crystal & case & functional & remark & infrared intensity per cell for polarization perpendicular to the surface [km/mol] \\
\hline
otherwise H-terminated Si(001)-2×1 & band of the umbrella of GeH3 bonded to Ge (2 modes per cell) at the reacting site after the step Ge2H6(g) → GeH3* + GeH3* (at neighbouring atoms of two dimers in one row (bare Ge and bare Ge)), 2.4 nm² supercell & PBEsol & not checked against measurements; the product may have lower forms & 160 \\
Q³ α-cristobalite SiO2(101) surface (4.9 SiOH nm⁻²) & band of the antisymmetric C-H stretch of CH3 bonded to N (the lower in wavenumber of 2 such; 5 modes per cell) at the reacting site before the step O-Hf(C5H5)(NMe2)2* → O-HfH(C5H5)(NMe2)* + MeN=CH2 (earlier: HfCp(NMe2)3 binds at O-H and loses NMe2 as HNMe2), 1.6 nm² supercell & PBEsol & not checked against measurements & 29 \\